Simulation summary

Task: estimate the r²SCAN result for Rh2PtSn4 (C2/m).
Answer: Rh-site Vzz 5.40 ×10²¹ V/m² and EFG asymmetry (Rh) 0.28

Task: estimate the r2SCAN+rVV10 result for C8H16Br2CuN8O2 (P2_1/c).
Answer: Cu-site Vzz -9.01 ×10²¹ V/m², EFG asymmetry (Cu) 0.13, abs(CQ) for Cu 47.9 MHz, highest pure quadrupole resonance frequency of copper 24.0 MHz, O-site Vzz -19.1 ×10²¹ V/m² and EFG asymmetry (O) 0.88

Q: What does r2SCAN+rVV10 give for Li2BaGeTe4 (I-42m)?
A: The Li-site Vzz is 0.145 ×10²¹ V/m², the EFG asymmetry (Li) is 0.00, the abs(CQ) for Li is 0.140 MHz, the highest pure quadrupole resonance frequency of lithium is 0.070 MHz, the Ba-site Vzz is -1.46 ×10²¹ V/m² and the EFG asymmetry (Ba) is 0.00.

Task: estimate the r2SCAN+rVV10 result for K8CaSe6 (I-42m).
Answer: K-site Vzz -0.76 ×10²¹ V/m², EFG asymmetry (K) 0.67, abs(CQ) for K 1.10 MHz, highest pure quadrupole resonance frequency of potassium 0.592 MHz, Ca-site Vzz 3.10 ×10²¹ V/m² and EFG asymmetry (Ca) 0.00

Q: What does r2SCAN+U give for KBaUBr6 (P-31c)?
A: The K-site Vzz is 0.43 ×10²¹ V/m², the EFG asymmetry (K) is 0.00, the abs(CQ) for K is 0.627 MHz, the highest pure quadrupole resonance frequency of potassium is 0.314 MHz, the Ba-site Vzz is 4.54 ×10²¹ V/m² and the EFG asymmetry (Ba) is 0.00.

Q: What does r²SCAN give for ScMg2Ni (Cmcm)?
A: The Sc-site Vzz is 3.09 ×10²¹ V/m², the EFG asymmetry (Sc) is 0.33, the abs(CQ) for Sc is 16.4 MHz, the highest pure quadrupole resonance frequency of scandium is 3.48 MHz, the Mg-site Vzz is -1.08 ×10²¹ V/m² and the EFG asymmetry (Mg) is 0.01.

Q: What does r2SCAN+rVV10 give for anti-Ruddlesden–Popper Ca4Bi2O?
A: The Bi-site Vzz is -5.62 ×10²¹ V/m², the EFG asymmetry (Bi) is 0.00, the abs(CQ) for Bi is 57.4 MHz, the highest pure quadrupole resonance frequency of bismuth is 9.57 MHz, the O-site Vzz is 2.96 ×10²¹ V/m² and the EFG asymmetry (O) is 0.00.

Q: What does r²SCAN give for Hf2C (P-3m1)?
A: The Hf-site Vzz is 2.03 ×10²¹ V/m², the EFG asymmetry (Hf) is 0.00, the abs(CQ) for Hf is 165 MHz, the highest pure quadrupole resonance frequency of hafnium is 35.5 MHz, the C-site Vzz is 0.21 ×10²¹ V/m² and the EFG asymmetry (C) is 0.00.

Task: estimate the r²SCAN result for Pd3Pt2Ga2 (C2/m).
Answer: Ga-site Vzz 3.61 ×10²¹ V/m², EFG asymmetry (Ga) 0.05, abs(CQ) for Ga 14.9 MHz and highest pure quadrupole resonance frequency of gallium 7.47 MHz

Task: estimate the r2SCAN+U result for MnIn2CrO6 (P1).
Answer: Mn-site Vzz -4.56 ×10²¹ V/m², EFG asymmetry (Mn) 0.19, abs(CQ) for Mn 36.4 MHz, highest pure quadrupole resonance frequency of manganese 10.8 MHz, Cr-site Vzz -3.01 ×10²¹ V/m² and EFG asymmetry (Cr) 0.06

Q: What does r²SCAN give for TlAc2PuO8 (P2/m)?
A: The Tl-site Vzz is -80.0 ×10²¹ V/m², the EFG asymmetry (Tl) is 0.19, the Ac-site Vzz is 17.1 ×10²¹ V/m² and the EFG asymmetry (Ac) is 0.57.

Q: What does r²SCAN give for ScAgZn (P6_3/mmc)?
A: The Sc-site Vzz is -0.82 ×10²¹ V/m², the EFG asymmetry (Sc) is 0.00, the abs(CQ) for Sc is 4.38 MHz, the highest pure quadrupole resonance frequency of scandium is 0.938 MHz, the Ag-site Vzz is 14.5 ×10²¹ V/m² and the EFG asymmetry (Ag) is 0.00.

Task: estimate the r²SCAN result for K2YbMoO4(PO4) (Ibca).
Answer: K-site Vzz -2.43 ×10²¹ V/m², EFG asymmetry (K) 0.42, abs(CQ) for K 3.55 MHz, highest pure quadrupole resonance frequency of potassium 1.82 MHz, Mo-site Vzz 3.17 ×10²¹ V/m² and EFG asymmetry (Mo) 0.73

Task: estimate the r2SCAN+rVV10 result for BaZnOTe (P3m1).
Answer: Te-site Vzz -16.2 ×10²¹ V/m² and EFG asymmetry (Te) 0.00

Q: What does r2SCAN+U give for CsUBr5 (C2/c)?
A: The Cs-site Vzz is -2.78 ×10²¹ V/m², the EFG asymmetry (Cs) is 0.54, the abs(CQ) for Cs is 0.230 MHz and the highest pure quadrupole resonance frequency of cesium is 0.048 MHz.

Task: estimate the r²SCAN result for Sc2Zn3Al (P63/mmc).
Answer: Sc-site Vzz 0.49 ×10²¹ V/m², EFG asymmetry (Sc) 0.00, abs(CQ) for Sc 2.62 MHz, highest pure quadrupole resonance frequency of scandium 0.561 MHz, Zn-site Vzz 2.82 ×10²¹ V/m² and EFG asymmetry (Zn) 0.04